DFT results

Calculations on MoF6 over Mo(110) half covered by a (2×1) O adlayer in threefold hollows (undissociated, 0.89 molecules/nm²) with vdW-DF2 (remark: partly dissociated, with a bond stretched by over 18%; at best metastable, as a reacted form is lower in r2SCAN+rVV10; a bond of the surface opens) yield a shortest adsorbate–surface F–Mo distance of 2.25 Å.